DFT results

LDA run on (110)-oriented cubic SrLaCoH6 surface in F-43m, 7.7-Å-thick slab (remark: doubtful) finished: net spin moment = 0.08 μ_B/atom
r²SCAN+rVV10 run on trigonal Zr2Sn2S3Se5 in P3m1, neutral Sn on the Se site (site 5 of 5), 36-atom supercell, referenced to the pure elements finished: formation energy = 3.71 eV
HSE06 run on (100)-oriented orthorhombic BaCaSi surface in Pnma, 4.2-Å-thick slab finished: ionization energy = 2.42 eV
rev-vdW-DF2 run on Mg3Ni2In2 in R-3m, (0001) surface, 13.9 Å film finished: density of electronic states g(E) within roughly 0.2 eV on either side of the Fermi level = 0.412 states/eV per atom
r2SCAN run on monoclinic SrAgCrSe3 in P21/m, Br incorporated on the Se sublattice (next to 3 Ag and 1 Cr), with 16.7% bromine finished: net spin magnetization integrated over the cell = 7 μB, highest spin magnetic moment among all atomic sites = 3.473 μB
r2SCAN run on monoclinic TaNb3Se3S3 in Pm finished: density of electronic states g(E) within roughly 0.4 eV on either side of the Fermi level = 0.438 states/eV per atom, polycrystalline shear modulus in the Voigt-Reuss-Hill approximation = 47.44 GPa, polycrystalline Young's modulus (Hill) = 118.3 GPa, formation energy referenced to the Pm phases of Nb4Se3S3 and Ta4Se3S3 = -5.857 meV per atom, isotropic Poisson ratio (VRH) = 0.246, polycrystalline P-wave velocity = 4.560 km/s
PET-MAD-S 1.6 (machine-learned potential) run on hexagonal NbRuGe in P-6m2 finished: polycrystalline shear modulus in the Voigt-Reuss-Hill approximation = 62.22 GPa, polycrystalline Young's modulus (Hill) = 168.3 GPa, elastic stiffness coefficient c11 = 315.4 GPa, elastic stiffness coefficient c12 = 202.2 GPa, elastic stiffness coefficient c13 = 91.89 GPa, elastic stiffness coefficient c33 = 319.1 GPa
r2SCAN run on Sr4AgAu3Bi4 in P-43m (remark: doubtful) finished: density of electronic states g(E) within roughly 0.4 eV on either side of the Fermi level = 0.112 states/eV per atom
HSE06 run on CaCu2Zn9 in P6/mmm, In substituting for Zn (8-fold site), 1 in 27 finished: density of electronic states g(E) within roughly 0.4 eV on either side of the Fermi level = 0.206 states/eV per atom
PBEsol run on (001)-oriented orthorhombic LaZr2Sn surface in Cmcm, 8.8-Å-thick slab finished: density of electronic states g(E) within roughly 0.2 eV on either side of the Fermi level = 1.395 states/eV per atom
MACE-MPA-0 (machine-learned potential) run on HfMn2Ga5 in C2/m, Zr substituting for Hf, 1 in 4 finished: energy of substitution = -0.52 eV
HISS run on trigonal ordered In0.5Ga0.5Te in P-3m1 finished: calculated lowest direct band-gap energy E_dir = 1.322 eV
CHGNet 0.3.0 (machine-learned potential) run on (11-20)-oriented rhombohedral VSnO2 surface in R-3m, 9.1-Å-thick slab finished: surface formation energy = 0.55 J/m²
PET-OMat-S (machine-learned potential) run on tetragonal Sc5RhAu4 in P4/mmm finished: min. optical phonon freq. at Γ (imag. as negative) = 37.78 cm^-1
HSE06 run on monoclinic Ag2AlTe3 in Cc (remark: doubtful: it includes the strain energy of another functional's geometry) finished: formation energy per atom = -0.29 eV per atom
PET-OMat-S (machine-learned potential) run on monoclinic Sc2IrNiPt2 in C2/m finished: formation energy per atom = -0.85 eV per atom
r2SCAN run on CeCoC2 in Cc, (010) surface, 13.0 Å film finished: density of electronic states g(E) within roughly 0.2 eV on either side of the Fermi level = 1.273 states/eV per atom
r²SCAN+D3(BJ)-ATM run on orthorhombic Na5MoNO4 in Cmcm, S incorporated on the N sublattice, 1 in every 4 substituted (remark: doubtful: it includes the strain energy of another functional's geometry) finished: energy of substitution = -0.33 eV
HSE06 run on monoclinic Sc3Ni4P4 in C2/m, neutral Ni on the Sc site (6-fold site), 33-atom simulation cell finished: density of electronic states g(E) within roughly 0.4 eV on either side of the Fermi level = 0.272 states/eV per atom
r2SCAN run on SrMgAgAl2 in Imm2 finished: density of electronic states g(E) within roughly 0.4 eV on either side of the Fermi level = 0.456 states/eV per atom
HSE06 run on ZnO in F-43m, Ni substituting for Zn, 1 in 27 finished: calculated energy of the lowest unoccupied state relative to the highest occupied state = 1.381 eV, net spin magnetization integrated over the cell = 2 μB, highest spin magnetic moment among all atomic sites = 1.721 μB
PET-OMAD-S+D3(BJ) (machine-learned potential) run on triclinic In3Al3PAs5 in P1, Sn incorporated on the P sublattice, 1 in every 4 substituted finished: energy of substitution = 1.66 eV
HSE06 run on Ir4Rh4Ni, (110) slab, around 11 Å in thickness, indices relative to the ordered structure's axes, outermost Ir exchanged for Pt finished: density of electronic states g(E) within roughly 0.2 eV on either side of the Fermi level = 0.896 states/eV per atom
HLE17 run on BaZrN2 in P4/nmm, (100) surface, 6.2 Å film finished: ionization energy = 3.48 eV
LDA run on tetragonal Cs2ZnSnTe4 in I-42m finished: elastic stiffness coefficient c33 = 57.68 GPa, elastic stiffness coefficient c44 = 9.85 GPa, isotropic Poisson ratio (VRH) = 0.285, polycrystalline P-wave velocity = 2.570 km/s, speed of sound (shear waves, polycrystal) = 1.409 km/s, Debye temperature from elastic wave velocities = 142.2 K
HISS run on Y2IrPt3Al4 in P-4m2, Ta substituting for Y, 1 in 8 finished: density of electronic states g(E) within roughly 0.4 eV on either side of the Fermi level = 0.382 states/eV per atom
GW (G0W0@r²SCAN) run on (0001)-oriented hexagonal Li3As surface in P63/mmc, 3.9-Å-thick slab finished: calculated lowest direct band-gap energy E_dir = 2.636 eV
HSE06 run on tetragonal ordered Sc0.875In0.125N in P4/mmm, Y incorporated on the Sc sublattice (site 1 of 4), with 7.14% yttrium finished: calculated largest gap near EF = 1.064 eV, calculated energy of the lowest unoccupied state relative to the highest occupied state = 1.064 eV
HSEsol run on rhombohedral Sc4Pt3Ag in R-3m finished: density of electronic states g(E) within roughly 0.4 eV on either side of the Fermi level = 0.481 states/eV per atom
r2SCAN run on monoclinic Sr2Bi2O2Te3 in C2/m, neutral O-site vacancy, 27-atom simulation cell finished: maximum host-atom displacement Δr_max = 0.315 Å
BEEF-vdW run on (110)-oriented cubic TiMnRhGe surface in F-43m, 10.5-Å-thick slab (remark: doubtful: it includes the strain energy of another functional's geometry) finished: surface formation energy = 1.86 J/m²
SevenNet-l3i5 (machine-learned potential) run on monoclinic Sn7GeSi6C2 in Pm finished: polycrystalline shear modulus in the Voigt-Reuss-Hill approximation = 23.16 GPa, polycrystalline Young's modulus (Hill) = 61.02 GPa, largest normal-mode wavenumber at the simulation cell's Brillouin-zone center = 747.8 cm^-1, formation energy referenced to the R3m phases of Ge4Si3C and Sn4Si3C = 3.833 meV per atom, isotropic Poisson ratio (VRH) = 0.317, polycrystalline P-wave velocity = 4.293 km/s